According to r2SCAN, MgCN₂ (space group R-3m) (under biaxial strain of -2% in the (0001) plane) has a static k value of 7.7.
At the PBEsol level, Ba₂AgAs (space group Fm-3m) (remark: doubtful) shows a static k value of 50.8.
According to PBEsol, Rb₂LiIrBr₆ (space group P-3m1) has a static k value of 8.3.
At the r2SCAN level, K2Li2ThO4 (space group C2/m) (-0.75% biaxial strain in the (001) plane) shows a static k value of 9.9.
According to r2SCAN, KNaC₂N₂ (space group Pmc2₁) has a static k value of 3.0.
According to PBEsol, Ba4Hf3O10 (space group I4/mmm) (at 8 GPa) has a static k value of 31.7.
According to PBEsol, SrZrPb₂O₇ (space group C2) (remark: doubtful) has a static k value of 24.4.
According to PBEsol, KLaTi₂O₆ (space group C2/m) ([010] axis strained by +2%, remaining dimensions unchanged) has a static k value of 18.8.
According to PBEsol, Na8Se3S (space group Pm-3m) has a static k value of 7.1.
According to r2SCAN, CdMg₃S₂Te₂ (space group Pm) (under biaxial strain of +0.75% in the (001) plane) has a static k value of 8.0.
According to PBEsol, BaCa₂SeO₆ (space group R-3) has a static k value of 14.1.
At the r2SCAN level, GaAlSTe₂ (space group Cc) shows a static k value of 9.8.
According to r2SCAN+D3(BJ), La₂YScO₆ (space group P-6m2) has a static k value of 18.7.
At the r2SCAN level, BaCdMgTe3 (space group Cmcm) shows a static k value of 21.6.
According to r2SCAN, PbSn₂ZnSe₃S (space group Cm) has a static k value of 22.0.
According to PBEsol, hexagonal BaBr₂ ([1-100] axis strained by +3%, remaining dimensions unchanged) has a static k value of 13.9.
According to r2SCAN, Ca₂AuO₂Br (space group R-3m) has a static k value of 8.7.
According to PBEsol, LiLuTe₂ (space group P-3m1) has a static k value of 19.7.
According to r2SCAN, Be3Zn3S2Se4 (space group Cm) has a static k value of 8.5.
According to r2SCAN, Zr2Ta3Nb3O12 (space group P1) has a static k value of 13.7.
At the PBEsol level, CdZn₂Te₃ (space group C222₁) (remark: doubtful) shows a static k value of 11.8.
According to PBEsol, Zr₂N₂O (space group I4/mmm) has a static k value of 14.9.
According to PBEsol, SrCuTeF (space group P4/nmm) (-1.2% uniaxial strain parallel to [100]) has a static k value of 13.4.
According to r2SCAN+D3(BJ), A-type Y₂O₃ (space group P-3m1) (under +5.4% shear between [0001] and [11-20]) has a static k value of 18.2. Experiment gives unstrained Y2O3 (Ia-3) a static permittivity of 15 (approximate value).
At the r2SCAN level, γ-Ge3N4 (space group Fd-3m) (at 10 GPa) shows a static k value of 13.8. In the lab, Ge3N4 (phase not stated) shows a static permittivity of 6.5 (film).
At the r2SCAN level, CsNa₂LaCl₆ (space group R3) shows a static k value of 6.1.
According to PBEsol, CaBiTe₃ (space group C2/m) (remark: doubtful) has a static k value of 23.8.
At the PBEsol level, Mg₂SnGeP₄ (space group I-4) shows a static k value of 12.1.
According to N12, KInO2 (space group P63/mmc) (+2% biaxial strain in the (11-20) plane, other dimensions held) has a static k value of 11.5.
At the r2SCAN level, CsInC2S6 (space group R-3) shows a static k value of 11.7.
At the r2SCAN+D3(BJ)-ATM level, CsScS2 (space group P63/mmc) (at 3 GPa) shows a static k value of 12.4.
According to LDA, Mg₂HgZnTe₄ (space group Pmm2) (remark: doubtful) has a static k value of 11.4.